Formula & System & Theory & Remark & Zn 2p XPS binding energy shift vs. the mean over Zn atoms in the defect-free film [eV] \\
\hline
amorphous In-Ga-Zn oxide (In:Ga:Zn = 1:1:2) & Zn atom (with a share of the trapped electrons; neighbours O at 2.03, 2.04 and 2.04 Å; nearest metal In at 2.77 Å; 2.45 Å from the defect) at interstitial H (charge -1; as a hydroxyl; nearest metals Zn at 2.4 Å, Zn at 2.4 Å, Zn at 2.5 Å, Zn at 2.8 Å and In at 2.9 Å) & HSE06 ΔSCF on r2SCAN geometries & not checked against measurements; a learned potential made the glass; it may ionize in a larger cell; metals trap two of the electrons, and in HSE06 such forms are almost never as stable as charge +1; includes a lasting rearrangement of the glass; without the cell's charged background, about 0.2 eV higher per unit of positive charge & -0.47 \\
amorphous 1:1:4 indium-gallium-zinc oxide & Zn atom (neighbours O at 1.90, 1.95, 2.04 and 2.09 Å; nearest metal Zn at 2.98 Å), melt-quench model no. 6, without defects & HSE06 ΔSCF on r2SCAN geometries & not checked against measurements; a learned potential made the glass & 0.14 \\
a-In-Zn-O (cation ratio In:Zn = 1:1) & Zn atom (neighbours O at 1.92, 1.93, 1.99 and 2.10 Å; nearest metal Zn at 2.98 Å), melt-quench model no. 5, without defects & r2SCAN ΔSCF & not checked against measurements; a learned potential made the glass & -0.23 \\
amorphous In-Zn oxide (In:Zn = 1:5) & Zn atom (neighbours O at 1.98, 1.98 and 2.05 Å; H at 1.74 Å; nearest metal Zn at 2.89 Å; 1.74 Å from the defect) at an O vacancy holding one H (charge -1; as H on metal; the missing O was bonded to 1 In and 3 Zn; nearest metals Zn at 1.9 Å, Zn at 2.0 Å, Zn at 2.1 Å, In at 2.6 Å and Zn at 3.1 Å) & HSE06 ΔSCF on r2SCAN geometries & not checked against measurements; a learned potential made the glass; metals trap two of the electrons, and in HSE06 such forms are almost never as stable as charge +1; without the cell's charged background, about 0.2 eV higher per unit of positive charge & 0.37 \\